DFT results

Co4Ni4Rh [I4/mmm]
functional: DFT-r2SCAN
σ_abs/V for a small spherical nanoparticle in water at λ = 400–700 nm: 12 μm²/μm³
σ_abs/V for a small spherical nanoparticle in water at λ = 700–1350 nm: 3.6 μm²/μm³

ScTaFe2 [Fm-3m]
functional: DFT-r2SCAN
σ_abs/V for a small spherical nanoparticle in water at λ = 400–700 nm: 9.1 μm²/μm³
σ_abs/V for a small spherical nanoparticle in water at λ = 700–1350 nm: 4.5 μm²/μm³

ScInO [R-3m]
functional: DFT-r2SCAN
σ_abs/V for a small spherical nanoparticle in water at λ = 400–700 nm: 17 μm²/μm³
σ_abs/V for a small spherical nanoparticle in water at λ = 700–1350 nm: 4.7 μm²/μm³

La2YRh4As3 [P-4m2]
functional: DFT-r2SCAN
σ_abs/V for a small spherical nanoparticle in water at λ = 400–700 nm: 11 μm²/μm³
σ_abs/V for a small spherical nanoparticle in water at λ = 700–1350 nm: 4.5 μm²/μm³